Calculated properties

Formula; Space group; Method; Result
TiSiTe; I4/mmm; optB86b-vdW; "density ρ 5.53 g cm⁻³; E_compound − E_competing phases 89 meV per atom; D(E_F) 0.17 per eV per atom"
Hf6ON2; P-31m, No. 162; r²SCAN; "density ρ 13.46 g cm⁻³; E_compound − E_competing phases 44 meV per atom; atomisation energy per atom 7.14 eV atom⁻¹; D(E_F) 0.65 per eV per atom"
Ba2La2Nd2Mg3HfTa2O18; P-1, No. 2; r²SCAN; "density ρ 7.41 g cm⁻³; E_compound − E_competing phases 13 meV per atom"
TiNb2AlB8; P6/mmm; r²SCAN; "density ρ 5.41 g cm⁻³; E_compound − E_competing phases 23 meV per atom; atomisation energy per atom 6.56 eV atom⁻¹; D(E_F) 0.21 per eV per atom"
YZrTiN3; P3m1; GGA-PBEsol; "density ρ 6.43 g cm⁻³; E_compound − E_competing phases 78 meV per atom; D(E_F) 0.33 per eV per atom"
platinum cobaltate (CoPtO2); R-3m, No. 166; r²SCAN; "density ρ 11.61 g cm⁻³; E_compound − E_competing phases -113 meV per atom; atomisation energy per atom 5.10 eV atom⁻¹; D(E_F) 0.10 per eV per atom"
VB3; R-3m; r²SCAN; "density ρ 4.12 g cm⁻³; E_compound − E_competing phases 158 meV per atom; atomisation energy per atom 6.23 eV atom⁻¹; D(E_F) 0.34 per eV per atom"
ZnNi9Si2AsO16; R-3m, No. 166; r²SCAN+U; "density ρ 5.80 g cm⁻³; E_compound − E_competing phases 73 meV per atom; D(E_F) 0.35 per eV per atom"
KCaGaNF; P4/nmm, No. 129; r²SCAN; "density ρ 3.60 g cm⁻³; E_compound − E_competing phases 61 meV per atom; atomisation energy per atom 3.92 eV atom⁻¹; D(E_F) 0.09 per eV per atom"
Ca2Ti3O8; Cmmm, No. 65; r²SCAN+rVV10; "density ρ 4.00 g cm⁻³; E_compound − E_competing phases 83 meV per atom; atomisation energy per atom 6.63 eV atom⁻¹"
YInN2; R-3m, No. 166; r²SCAN+rVV10; "density ρ 7.13 g cm⁻³; E_compound − E_competing phases 64 meV per atom; atomisation energy per atom 5.17 eV atom⁻¹"
MgAs2; P41212, No. 92; r²SCAN+rVV10; "density ρ 3.63 g cm⁻³; E_compound − E_competing phases 92 meV per atom; atomisation energy per atom 3.02 eV atom⁻¹"
Ga2AlP3; P3m1, No. 156; r²SCAN; "density ρ 3.52 g cm⁻³; E_compound − E_competing phases 2 meV per atom; atomisation energy per atom 3.83 eV atom⁻¹"
SnMoO2; C2/m, No. 12; r²SCAN; density ρ 6.99 g cm⁻³
CsSH; I4/m; r²SCAN; "density ρ 3.50 g cm⁻³; E_compound − E_competing phases -183 meV per atom; atomisation energy per atom 2.93 eV atom⁻¹"
Po2Te; P3112, No. 151; optB86b-vdW; "density ρ 8.44 g cm⁻³; E_compound − E_competing phases 15 meV per atom; D(E_F) 0.03 per eV per atom"